Calculated properties

Rb2GdGaSi4O12 (space group #15); r2SCAN shifted to the HSE06 gap; refractive index at 589 nm (at 17° from a): 1.59; refractive index at 589 nm (along b): 1.60; refractive index at 589 nm (at 50° from c): 1.60
Fe7C3 (space group #62); r2SCAN; formation energy: 0.19 eV per atom
TlAgHg2Cl8 (space group P-1); r2SCAN+rVV10; mean Bader charge (Tl): 1.38 e; mean Bader charge (Ag): 0.65 e; mean Bader charge (Hg): 0.93 e; mean Bader charge (Cl): -0.49 e
SrRh4Ga6 (space group #187); r2SCAN; unscreened plasma energy of free electrons: 4.17 eV; least unscreened plasma energy over polarisations: 3.28 eV; lowest plasmon: 14.46 eV; plasmonic quality −ε1/ε2 at 633 nm: 0.47; sunlight absorbed by an opaque piece: 32 %; daylight through a 10 nm film: 26 %
CaLa2Al9 (space group #166); r2SCAN; shear modulus: 31.1 GPa; Young's modulus: 81.0 GPa; Poisson ratio: 0.30; density: 3.69 g/cm³; hydrostatic bulk modulus: 67.9 GPa; universal anisotropy index: 1.4
KTlMg2F6 (space group #123); r2SCAN; electron density of states mass: 2.4 m_e; effective density of conduction states at 300 K: 9.4e+19 per cm³; distance to the next conduction band: 1.50 eV; hole mass: 1.5 m_e; hole density of states mass: 4.7 m_e; effective density of valence states at 300 K: 2.5e+20 per cm³
BaGdAuSe2S (space group #63); r2SCAN+rVV10; mean electron effective mass: 0.90 electron masses
CuTaS2 (space group #194); r2SCAN; nearest neighbours (Cu–S): 2.15 Å; nearest neighbours (Ta–S): 2.47 Å
C9H10EuNO12 (space group #2); r2SCAN+rVV10; hole mass (at 8° from c): 14 m_e; hole mass (at 17° from [1−10]): 25 m_e
Zr4PtCu (space group #97); r2SCAN (remark: metallic, and in good metals electrons carry most of the heat); electronic thermal conductivity by Wiedemann Franz at 300 K: 9.2 W/(m K); bulk over shear modulus: 5.10; longitudinal sound speed: 4.34 km/s; transverse sound speed: 1.71 km/s; mean sound speed: 1.94 km/s; Debye temperature: 214 K; minimum lattice thermal conductivity: 0.59 W/(m K)
LaNb3O9 (space group #5); HSE06; calculated band gap with spin-orbit coupling: 3.53 eV [observed: LaNb3O9 (perovskite): band gap = 3.22 eV]
Ti4NiAu (space group #123); r2SCAN; volume: 15.7 Å³ per atom